First-principles data

When holes in ZrGeO4 in I41/a is calculated with r2SCAN + SOC, the thermopower at 600 K for a doping level of 1e+18 cm⁻³ is 844 uV/K, the thermopower at 600 K for a doping level of 1e+19 cm⁻³ is 646 uV/K, the thermopower at 600 K for a doping level of 1e+20 cm⁻³ is 447 uV/K and the thermopower at 600 K for a doping level of 1e+21 cm⁻³ is 252 uV/K.
We ran r2SCAN + SOC on electrons in BaPt4As6 in C2/c (remark: The undoped crystal's own electrons and holes change the coefficient by 10 μV/K or more up to 10¹⁸ per cm³ at 600 K and up to 10¹⁹ at 900 K, and the second set's often at heavier doping and lower temperature too. Those values hang on the gap, and on giving electrons and holes the same relaxation time. r2SCAN usually makes a gap too narrow. HSE06 gives these bands a gap of 0.64 eV) and found that its thermopower at 600 K for a doping level of 1e+18 cm⁻³ is -324 uV/K, its thermopower at 600 K for a doping level of 1e+19 cm⁻³ is -315 uV/K, its thermopower at 600 K for a doping level of 1e+20 cm⁻³ is -144 uV/K and its thermopower at 600 K for a doping level of 1e+21 cm⁻³ is -50 uV/K.
When holes in HT-PtTiGe is calculated with r2SCAN + SOC (remark: The undoped crystal's own electrons and holes change the coefficient by 10 μV/K or more up to 10²⁰ per cm³ at 300 K, up to 10²¹ at 600 K and up to 10²¹ at 900 K, and the second set's often at heavier doping and lower temperature too. Those values hang on the overlap, and on giving electrons and holes the same relaxation time. HSE06 gives these bands no gap), the thermopower at 600 K for a doping level of 1e+18 cm⁻³ is 14 uV/K, the thermopower at 600 K for a doping level of 1e+19 cm⁻³ is 15 uV/K, the thermopower at 600 K for a doping level of 1e+20 cm⁻³ is 27 uV/K and the thermopower at 600 K for a doping level of 1e+21 cm⁻³ is 78 uV/K.
When conduction electrons in trigonal ZnMgCaF6 in P-31c is calculated with HSE06 + SOC, the thermopower at 600 K for a doping level of 1e+18 cm⁻³ is -505 uV/K, the thermopower at 600 K for a doping level of 1e+19 cm⁻³ is -309 uV/K and the thermopower at 600 K for a doping level of 1e+20 cm⁻³ is -135 uV/K.
When conduction electrons in tetragonal MgBaPF in P4/nmm is calculated with r2SCAN + SOC, the thermopower at 600 K for a doping level of 1e+18 cm⁻³ is -511 uV/K, the thermopower at 600 K for a doping level of 1e+19 cm⁻³ is -316 uV/K, the thermopower at 600 K for a doping level of 1e+20 cm⁻³ is -142 uV/K and the thermopower at 600 K for a doping level of 1e+21 cm⁻³ is -46 uV/K.
We ran HSE06 + SOC on holes in rhombohedral zirconium monochloride in R-3m and found that its thermopower at 600 K for a doping level of 1e+18 cm⁻³ is -32 uV/K, its thermopower at 600 K for a doping level of 1e+19 cm⁻³ is -31 uV/K, its thermopower at 600 K for a doping level of 1e+20 cm⁻³ is -18 uV/K and its thermopower at 600 K for a doping level of 1e+21 cm⁻³ is 28 uV/K.
We ran HSE06 + SOC on holes in monoclinic In3AsSe3 in Cm and found that its thermopower at 600 K for a doping level of 1e+18 cm⁻³ is 645 uV/K, its thermopower at 600 K for a doping level of 1e+19 cm⁻³ is 447 uV/K, its thermopower at 600 K for a doping level of 1e+20 cm⁻³ is 249 uV/K and its thermopower at 600 K for a doping level of 1e+21 cm⁻³ is 57 uV/K.
We ran r2SCAN + SOC on conduction electrons in orthorhombic Al2BaTe2Se2 in Cccm and found that its thermopower at 600 K for a doping level of 1e+18 cm⁻³ is -484 uV/K, its thermopower at 600 K for a doping level of 1e+19 cm⁻³ is -290 uV/K, its thermopower at 600 K for a doping level of 1e+20 cm⁻³ is -125 uV/K and its thermopower at 600 K for a doping level of 1e+21 cm⁻³ is -71 uV/K.